Calculated properties

Calculations on the band of the Si-O stretch of O bonded to Hf and Si (mixed with the Hf-O stretch of O bonded to Hf and Si; one mode per cell) at the reacting site after the step O-HfBr3* + H2O → O-HfBr2(OH)* + HBr (earlier: HfBr4 binds at O-H and loses Br as HBr) on alpha-cristobalite SiO2 (101) surface carrying 4.9 × 10¹⁴ single silanols/cm² (in-plane cell area of 1.6 nm²) with rev-vdW-DF2 (remark: the product may have lower forms) yield a mean internuclear distance r of the bonds taking part in the stretch of 1.622 Å.